DFT results

| Crystal | Symmetry | Theory | Result |
|---|---|---|---|
| cubic ZnNi2Mg | Fm-3m, #225 | DFT-r2SCAN | real permittivity ε′ at 633 nm -8.6; imaginary dielectric function ε2(633 nm) 14 |
| PbGe2Br6 | C2/m | r2SCAN+rVV10 | DOS effective mass m*_DOS (holes) 3.7 m0; effective valence band density of states (300 K) 1.8e+20 cm^-3; valence-band separation Ev1 − Ev2 0.01 eV |
| orthorhombic HgCaSrAs2 | Cmc2_1, #36 | DFT-HSE06 | calculated bandgap energy 0.78 eV |
| cubic RhCoTiMg | F-43m, #216 | DFT-r2SCAN | bulk modulus K 140 GPa |
| monoclinic Mn5Li6O10 | Cm, #8 | r2SCAN+U | calculated Eg (direct) 1.05 eV |
| Ba3Sr2In4 | P-3m1 | DFT-r2SCAN | imaginary part of the interband dielectric function at 3 eV 7.0; imaginary part of the interband dielectric function at 5 eV 3.5 |
| tetragonal Ga4Ir3RuCa2 | P-4m2, #115 | DFT-r2SCAN | CIELAB lightness L* 82; CIELAB red-green coordinate a* 1; b* (CIELAB color) 3; CIELAB chroma C* 3 |
| tetragonal ZnHfGe | I4/mmm, #139 | DFT-r2SCAN | mean interband ε″ (800–2500 nm) 23 |
| monoclinic ZnAg3F6 | P2_1/c, #14 | r2SCAN shifted to the HSE06 gap | n(0) 2.07; clamped-ion dielectric permittivity ε(∞) 4.30; refractive index at 589 nm 1.74; long-wavelength birefringence 0.387; birefringence at 589 nm 0.498; E_onset (direct absorption, α = 1/μm) 1.66 eV |
| YRhPt2Si2 | P-3m1 | DFT-r2SCAN | per-atom electron population of the occupied Y(4d) states 2.0; DOS-weighted average of E − EF over occupied Y 4d states -2.59 eV; per-atom electron population of the occupied Rh(4d) states 8.4; DOS-weighted average of E − EF over occupied Rh 4d states -2.72 eV; per-atom electron population of the occupied Pt(5d) states 8.9; DOS-weighted average of E − EF over occupied Pt 5d states -4.39 eV |
| Cs2SrZn2Se4 | C2/m | r2SCAN+rVV10 | formation enthalpy -1.42 eV per atom |
| Hf2AlSi | P21/m | DFT-r2SCAN | imaginary part of the interband dielectric function at 0.5 eV 27; imaginary part of the interband dielectric function at 0.75 eV 21; imaginary part of the interband dielectric function at 1 eV 20; imaginary part of the interband dielectric function at 1.25 eV 20; imaginary part of the interband dielectric function at 1.5 eV 20; imaginary part of the interband dielectric function at 2 eV 19 |